Formula  Symmetry  System  Method  Remark  Formation enthalpy [eV atom⁻¹]
rhombohedral ordered BiSbSe1.5Te1.5  R-3m, rhombohedral  R-3m order with 20% unlike pairs  PET-OMat-S (machine-learned potential)  doubtful: it includes the strain energy of another functional's geometry  -0.24
tetragonal Mn2FeZnC  P4/mmm, tetragonal  -  SCAN  doubtful  -0.06
trigonal PdPtNiTe6  P312, trigonal  -  DFT (LDA)  doubtful: it includes the strain energy of another functional's geometry  -0.36
cubic BaPdSi  P213, cubic  -  DFT (LDA)  doubtful: it includes the strain energy of another functional's geometry  -0.76